We ran GGA-PBEsol on InCdNaCl6 in P312, trigonal and found that its Hill-averaged shear modulus GH is 8.75 GPa, its isotropic Young's modulus in the Voigt–Reuss–Hill (VRH) scheme is 23.13 GPa, its elastic constant C11 is 43.89 GPa, its elastic constant C12 is 23.45 GPa and its elastic constant C13 is 12.66 GPa.